At the DFT (r2SCAN) level, Ba2InTaO6 [Fm-3m] shows a κ<sub>lat</sub> along the a axis at room temperature from the phonon Boltzmann equation in r2SCAN of 6.64 W/(m·K), a κ<sub>L</sub> along b at room temperature (r2SCAN, phonon BTE) of 6.64 W/(m·K), a r2SCAN BTE lattice thermal conductivity along c at room temperature of 6.64 W/(m·K), a phonon mean-free-path at a normalised accumulated thermal conductivity of 0.5 at room temperature (Peierls–Boltzmann equation, r²SCAN) of 14.3 nm, an isotropic average of the lattice thermal conductivity tensor at room temperature without isotopic disorder (phonon Boltzmann equation, r2SCAN meta-GGA) of 6.67 W/(m·K) and a Γ<sub>4ph</sub>/Γ<sub>total</sub> of heat-carrying phonons at room temperature (r2SCAN, BTE) of 14.2 %.